compound	space group	functional	result
chalcopyrite LiGaTe2	I-42d	DFT-r2SCAN	volume 30.0 Å³/atom
Ba4TiBi4	P-43n	DFT-HSE06	calculated E_g (direct) 1.36 eV; calculated E_g^SOC 0.93 eV